Calculated properties

Q: What does r²SCAN+rVV10 give for a C atom (bonded to 3 H and Al; C-Al 1.98 Å) of intact adsorbed AlMe2Cl on β-Si3N4 (10-10) facet functionalized with NH2 at 4.5/nm² and NH at 4.5/nm² (coverage 0.76 per nm²)?
A: The min. C-H bond distance is 1.09 Å, the maximum C–H bond length is 1.10 Å and the perpendicular height above the outermost heavy atom of the adsorbate-free substrate is 1.0 Å.